DFT results

gas-phase ion-pair formation e⁻ + CuH(acac) → Cu(acac)⁺ + H⁻ + e⁻, acac: acetylacetonato by PBE0-D3(BJ)//ωB97X-D3(BJ) (remark: not checked against measurements) -> thermodynamic threshold energy at 0 K 8.84 eV
gas-phase dissociative ionization e⁻ + GeMe3(tBu) → GeMe3 + tBu⁺ + 2 e⁻ by PBE0-D3(BJ)//ωB97X-D3(BJ) (remark: not checked against measurements) -> thermodynamic threshold energy at 0 K 9.64 eV
gas-phase dissociative ionization e⁻ + CoCp(CO)(NH3) → Co(CO)(NH3) + Cp⁺ + 2 e⁻ by B2GP-PLYP-D3(BJ)//ωB97X-D3(BJ) (remark: not checked against measurements; the double hybrid and the other functionals disagree; a ground state's spin is unsure; spin-contaminated) -> thermodynamic threshold energy at 0 K 10.14 eV
the gas-phase dissociative electron attachment e⁻ + SnH2(iPr) → SnH2 + iPr⁻ by B2GP-PLYP-D3(BJ)//ωB97X-D3(BJ) (remark: not checked against measurements) -> thermodynamic threshold energy at 0 K 1.74 eV
gas-phase dissociative ionization e⁻ + InMeBr → InMe + Br⁺ + 2 e⁻ by ωB97M-V//ωB97X-D3(BJ) (remark: not checked against measurements) -> thermodynamic threshold energy at 0 K 13.90 eV
the gas-phase dissociative ionization e⁻ + N2F2 → NF⁺ + NF + 2 e⁻, parent molecule: difluorodiazene by r²SCAN-D4//ωB97X-D3(BJ) -> thermodynamic threshold energy at 0 K 16.13 eV
the gas-phase dissociative electron attachment e⁻ + TaCl2I → TaCl2 + I⁻ by r²SCAN-D4//ωB97X-D3(BJ) (remark: not checked against measurements; a ground state's spin is unsure) -> thermodynamic threshold energy at 0 K 0.38 eV
the gas-phase dissociative electron attachment e⁻ + AlMe(NiPr2) → AlMe + NiPr2⁻ by r²SCAN-D4//ωB97X-D3(BJ) (remark: not checked against measurements) -> thermodynamic threshold energy at 0 K 1.76 eV
the gas-phase dissociative ionization e⁻ + RhO3 → RhO2 + O⁺ + 2 e⁻ by ωB97M-V//ωB97X-D3(BJ) (remark: not checked against measurements; unsure, as CCSD(T) disagrees; the double hybrid and the other functionals disagree; spin-contaminated) -> thermodynamic threshold energy at 0 K 16.64 eV
reaction ReCl$_4$(g) + e⁻ → ReCl$_3$⁺(g) + Cl(g) + 2e⁻ by B2GP-PLYP-D3(BJ)//ωB97X-D3(BJ) (remark: not checked against measurements) -> thermodynamic threshold energy at 0 K 11.47 eV
gas-phase dissociative electron attachment e⁻ + Sn(allyl)Me3 → SnMe3 + allyl⁻ by r²SCAN-D4//ωB97X-D3(BJ) (remark: not checked against measurements) -> thermodynamic threshold energy at 0 K 1.68 eV
electron-attachment-induced cleavage of vapor-phase CoO$_2$ into neutral CoO and the atomic oxygen anion by PBE0-D3(BJ)//ωB97X-D3(BJ) (remark: not checked against measurements; a ground state's spin is unsure) -> thermodynamic threshold energy at 0 K 2.13 eV
gas-phase electron-impact dissociative ionization Ru(CO)$_2$(PF$_3$) + e⁻ → CO⁺ + Ru(CO)(PF$_3$) + 2e⁻ by ωB97M-V//ωB97X-D3(BJ) (remark: not checked against measurements; a ground state's spin is unsure) -> thermodynamic threshold energy at 0 K 15.77 eV
the gas-phase dissociative ionization e⁻ + SiF(NMe2)2 → SiF(NMe2) + NMe2⁺ + 2 e⁻ by PBE0-D3(BJ)//ωB97X-D3(BJ) (remark: not checked against measurements; a ground state's spin is unsure; the ion is taken intact, though it has a lower isomer) -> thermodynamic threshold energy at 0 K 10.62 eV
gas-phase dissociative ionization e⁻ + InMe2Cl → InMeCl⁺ + CH3 + 2 e⁻ by ωB97M-V//ωB97X-D3(BJ) (remark: not checked against measurements) -> thermodynamic threshold energy at 0 K 9.62 eV
the gas-phase dissociative ionization e⁻ + ScCl3(AsH3) → ScCl3⁺ + AsH3 + 2 e⁻ by CCSD(T)//ωB97X-D3(BJ) (remark: not checked against measurements) -> thermodynamic threshold energy at 0 K 11.90 eV
the gas-phase dissociative electron attachment e⁻ + IF5 → IF4 + F⁻ by PBE0-D3(BJ)//ωB97X-D3(BJ) (remark: not checked against measurements) -> thermodynamic threshold energy at 0 K 0.38 eV
electron-attachment-induced fragmentation of vapor-phase ReO$_2$Cl$_2$ into ReOCl$_2$⁻ and neutral O by CCSD(T)//ωB97X-D3(BJ) (remark: not checked against measurements; some of this molecule's thresholds have a large triples correction) -> thermodynamic threshold energy at 0 K 3.64 eV
polar dissociation of an isolated CFClBrI molecule to CFClBr⁺ and I⁻ by electron impact by r²SCAN-D4//ωB97X-D3(BJ) (remark: not checked against measurements) -> thermodynamic threshold energy at 0 K 6.81 eV
gas-phase dissociative ionization e⁻ + BH3(OMe2) → BH3⁺ + Me2O + 2 e⁻ by B2GP-PLYP-D3(BJ)//ωB97X-D3(BJ) (remark: not checked against measurements) -> thermodynamic threshold energy at 0 K 12.58 eV
the gas-phase ion-pair formation e⁻ + SiH2ClBr → SiH2Cl⁺ + Br⁻ + e⁻ by B2GP-PLYP-D3(BJ)//ωB97X-D3(BJ) (remark: not checked against measurements) -> thermodynamic threshold energy at 0 K 8.51 eV
electron-attachment-induced cleavage of vapor-phase AlHF$_2$ into neutral AlF$_2$ and the atomic hydrogen anion by B2GP-PLYP-D3(BJ)//ωB97X-D3(BJ) (remark: not checked against measurements) -> thermodynamic threshold energy at 0 K 3.05 eV
reaction RuCl3(NH2)(g) + e⁻ → RuCl3⁻(g) + NH2⁺(g) + e⁻ by r²SCAN-D4//ωB97X-D3(BJ) (remark: not checked against measurements) -> thermodynamic threshold energy at 0 K 10.09 eV
gas-phase ion-pair formation e⁻ + Hf(NMe2) → Hf⁺ + NMe2⁻ + e⁻ by CCSD(T)//ωB97X-D3(BJ) (remark: not checked against measurements; an atom's spin-orbit lowering may be too small) -> thermodynamic threshold energy at 0 K 9.94 eV